DFT results

Task: estimate the hybrid DFT (HSE06) result for Al4As3B2N2P (P1, triclinic) (at 15 GPa).
Answer: longest center-to-vertex distance in the B coordination polyhedron 1.524 Å and volume strain εV -9.187 %

Q: What does HSE06+D3 give for tetradymite Bi2STe2 (sheared by +4.5% between the [1-100] and [0001] axes)?
A: The average nearest-neighbor distance is 2.999 Å, the min. Te–1NN distance is 3.012 Å and the longest center-to-vertex distance in the Te coordination polyhedron is 3.021 Å.

Task: estimate the LAK result for In2O6Sr3 (I4/mmm, tetragonal) (-0.75% (001) biaxial strain).
Answer: theoretical band gap 1.73 eV

Q: What does DFT (r2SCAN) give for Co2HfIn2Ir2Zr (P-4m2, tetragonal) (-0.8% (001) biaxial strain)?
A: The magnetization M is 0.26 μB per atom.

Task: estimate the DFT (LDA) result for ordered Hg0.6Zn0.4Te (R3m, rhombohedral) (remark: doubtful: it includes the strain energy of another functional's geometry).
Answer: E_f -0.11 eV atom⁻¹

Q: What does hybrid DFT (HSE06) give for CeNi (Cmcm, orthorhombic) (-0.5% uniaxial deformation along [010])?
A: The theoretical band gap is 0.00 eV.
When unstrained CeNi (Cmcm) is measured, the band gap is 0 eV (a metal, no gap).

Q: What does WC give for NaLiHfTeO6 (R3) (remark: doubtful: it includes the strain energy of another functional's geometry)?
A: The E_f is -2.11 eV atom⁻¹.

Task: estimate the rev-vdW-DF2 result for BrI2NbO (C2/m, monoclinic) (+0.5% (010) biaxial strain).
Answer: harmonic average of the effective mass of holes over crystal directions 1.178 m₀, E_strain 0.081 meV per atom and mean in-plane normal stress in the tension-positive convention 0.166 GPa

Task: estimate the DFT-PBEsol result for A15 PdV3 (sheared by +3.38% between the [001] and [110] axes).
Answer: theoretical band gap 0.00 eV
In the lab, unstrained PdV3 (A15, Pm-3n) shows a band gap of 0 eV (a metal, no gap).

Q: What does DFT (r2SCAN) give for Ce2Cl5O2 (Cmmm, orthorhombic) (-1.5% (010) biaxial strain)?
A: The theoretical band gap is 0.00 eV.

Task: estimate the TM result for As4LaSc3 (Cmmm, orthorhombic) (remark: doubtful: it includes the strain energy of another functional's geometry).
Answer: E_f -1.41 eV atom⁻¹

Q: What does DFT (LDA) give for Y3Fe2Au (P4/mmm) (on the lattice of Y3Ru2Au)?
A: The magnetization M is 0.36 μB per atom.